Simulation summary

strontium bromide iodide (space group Pnma) by PBEsol ΔSCF => Stokes shift energy of trivalent cerium 0.59 eV, E_CBM − E(Ce³⁺ 5d) 1.40 eV
β-strontium bromide (space group Fm-3m) by PBEsol ΔSCF => Stokes shift energy of trivalent cerium 0.13 eV
Sr(H2PO2)2 (space group C2/c) by PBEsol ΔSCF => Stokes shift energy of trivalent cerium 0.28 eV